| Crystal | Case | Functional | Remark | Dissociation energy for loss of one atom as an isolated adatom [eV] |
|---|---|---|---|---|
| Nb_6/α-cristobalite SiO2(101) with 4.9 single Si–OH groups per nm² | best structure from the search, no reaction with the substrate | r2SCAN+rVV10 | this method missed its lab check; may include a change of the surface itself; rests on an intact structure that is metastable against reacting with the surface | 3.92 |